We ran rev-vdW-DF2//r²SCAN+rVV10 on the reaction Al(acac)* + 2 F* → Al vacancy + AlF2(acac)(g) at a top Al atom (originally bonded to 5 F) on α-AlF3(11-20) (1.39 nm² cell) (remark: not checked against measurements) and found that its etch product desorption energy is 3.79 eV.
When the reaction Al(C2H5)2* + F* → Al vacancy + AlF(C2H5)2(g) at a top Al atom (originally bonded to 3 F and 3 O) on surface-fluorinated α-Al<sub>2</sub>O<sub>3</sub>(0001), 10.2 F nm⁻² (reconstructed surface, 1.37 nm² cell) is calculated with RPBE//r²SCAN+rVV10 (remark: not checked against measurements; a state may be metastable; the starting site has a lower form; the surface has many rebuilt forms, and lower ones may exist), the etch product desorption energy is 1.57 eV.
When the reaction Zr(acac)2* + 2 F* → Zr vacancy + ZrF2(acac)2(g) at a top Zr atom (originally bonded to 6 F) on ZrF<sub>4</sub>(-111) in the β phase (1.80 nm^2 surface supercell) is calculated with RPBE//r²SCAN+rVV10 (remark: not checked against measurements), the etch product desorption energy is -0.24 eV.
When the reaction Zr(acac)3* + F* → Zr vacancy + ZrF(acac)3(g) at a top Zr atom (originally bonded to 6 F) on ZrF<sub>4</sub>(100) in the β phase (1.54 nm^2 surface supercell) is calculated with r²SCAN+rVV10 (remark: not checked against measurements; a state may be metastable; crowded by its periodic images), the etch product desorption energy is 4.46 eV.
When the reaction Hf(OCH3)3* + F* → Hf vacancy + HfF(OCH3)3(g) at a top Hf atom (originally bonded to 5 F and 1 O) on F-covered amorphous HfO<sub>2</sub> (6.7 F atoms/nm²) (1.19 nm^2 surface supercell) is calculated with RPBE//r²SCAN+rVV10 (remark: not checked against measurements; one patch of a glass that a learned potential made; the surface is metastable, as it has a lower form), the etch product desorption energy is 2.03 eV.
When the reaction Hf(Me2amd)* + 3 F* → Hf vacancy + HfF3(Me2amd)(g) (Me2amd = N,N'-dimethylacetamidinate) at a top Hf atom (originally bonded to 6 F) on HfF4(100) (1.52 nm² cell) is calculated with rev-vdW-DF2//r²SCAN+rVV10 (remark: not checked against measurements), the etch product desorption energy is 3.24 eV.
We ran HSE06-D3(BJ)//r²SCAN+rVV10 on the reaction Zn(acac)2* → Zn(acac)2(g) at the added Zn atom (originally bonded to 5 F) on ZnF<sub>2</sub> (110) with one ZnF<sub>2</sub> unit added (1.65 nm^2 surface supercell) (remark: not checked against measurements) and found that its etch product desorption energy is 2.42 eV.
We ran HSE06-D3(BJ)//r²SCAN+rVV10 on the reaction Zn(NMe2)2* → Zn vacancy + Zn(NMe2)2(g) at a top Zn atom (originally bonded to 4 F and 1 O) on fluorinated (10-10) facet of wurtzite-phase ZnO carrying 11.9 F per square nanometre (1.34 nm^2 surface supercell) (remark: not checked against measurements; the last uptake includes an O atom's return to its site; the surface is metastable, as it has a lower form) and found that its etch product desorption energy is 3.50 eV.
We ran ωB97M-V//r²SCAN+rVV10 on the reaction Ga(CH3)3* → Ga vacancy + Ga(CH3)3(g) at a top Ga atom (originally bonded to 5 F) on amorphous-phase GaF<sub>3</sub> (1.39 nm^2 surface supercell) (remark: not checked against measurements; a state may be metastable; one site of one small amorphous model) and found that its etch product desorption energy is 1.97 eV.
We ran ωB97M-V//r²SCAN+rVV10 on the reaction La(NH3)2* + 3 F* → La vacancy + LaF3(NH3)2(g) at a top La atom (originally bonded to 9 F) on (0001) surface of LaF<sub>3</sub> (1.33 nm^2 surface supercell) (remark: not checked against measurements; a state may be metastable) and found that its etch product desorption energy is 5.77 eV.